Computed values

r2SCAN meta-GGA gives Ag2 Ca1 Sr1 Zn2 [P$\bar{3}$m1] a strontium electric field gradient (V$_{zz}$) of -3.61 ×10²¹ V/m², a Sr quadrupolar asymmetry parameter η$_{Q}$ of 0.00, an absolute value of eQV_zz/h at the strontium nucleus of 26.6 MHz, a highest pure quadrupole resonance frequency of strontium of 4.44 MHz, a silver electric field gradient (V$_{zz}$) of 7.17 ×10²¹ V/m² and an Ag quadrupolar asymmetry parameter η$_{Q}$ of 0.00.

r2SCAN meta-GGA gives N1 Sc2 Zn1 Zr1 [P4/mmm] a scandium electric field gradient (V$_{zz}$) of -7.41 ×10²¹ V/m², a Sc quadrupolar asymmetry parameter η$_{Q}$ of 0.32, an absolute value of eQV_zz/h at the scandium nucleus of 39.4 MHz, a highest pure quadrupole resonance frequency of scandium of 8.36 MHz, a zirconium electric field gradient (V$_{zz}$) of -16.5 ×10²¹ V/m² and a Zr quadrupolar asymmetry parameter η$_{Q}$ of 0.00.